Simulation summary

CdZn3S3Se in R3m; PBEsol; lowest zone-centre optic mode frequency (negative when imaginary) 60.61 cm^-1; orientationally averaged electronic relative permittivity εr,∞ 6.505; static refractive index n(0) averaged over directions 2.550
ordered Ge0.5Sn2.5N4 in I-4; LDA (remark: doubtful); heat of formation 0.03 eV atom⁻¹
TiNbGeSi3 in C2; PBE; N(EF) 0.257 states/eV per atom
Mg3Sn3S5Se in P3m1; PBEsol; heat of formation -0.89 eV atom⁻¹
TaWMo2Si8 in Pmmm; r2SCAN; length of lattice vector a 3.215 Å; lattice constant b 6.454 Å; unit-cell edge length c 7.903 Å; theoretical density 7.912 g/cm³; average nearest-neighbor distance 2.610 Å; minimum distance from Si to its nearest neighbors 2.573 Å
Fe3Co2Cu7 in P-4m2, at 16 GPa; RPBE; net magnetic moment μ 0.92 μB/atom
ordered PbS0.2Te0.8 in I4/mmm, at 0.5 GPa; PBE; reciprocal of the direction-averaged inverse hole effective mass 0.137 mₑ
Tb2Fe17C3 in R-3m; PBE; V/N 12.2 Å3/atom